Computed values

Calculations on Y6PbGeC2 in Fm-3m, no. 225 with PBEsol yield a formation energy of -0.6 eV per atom.
Calculations on Hf3SnO8 in P2, no. 3 with TPSS (remark: doubtful: it includes the strain energy of another functional's geometry) yield a formation energy of -3.1 eV per atom.
With PET-OMAD-S (machine-learned potential), we obtain for SrSiAs2 in I-42d, no. 122 a formation energy of -0.6 eV per atom.
With PET-OMat-S+D3(BJ) (machine-learned potential), we obtain for Zn4Sn3GeN8 in P1 a formation energy of -0.2 eV per atom.
With r2SCAN, we obtain for Ba2CaRuO6 in I4/m (remark: not the ground state) a formation energy of -2.5 eV per atom.
With LDA, we obtain for BaCaGe in Pnma, no. 62 (remark: doubtful: it includes the strain energy of another functional's geometry) a formation energy of -0.7 eV per atom.
With MS-PBEl, we obtain for In6NSb3As2 in Cm (remark: doubtful: it includes the strain energy of another functional's geometry) a formation energy of 0.0 eV per atom.
With rVV10, we obtain for InNbO3 in R-3, no. 148 a formation energy of -2.3 eV per atom.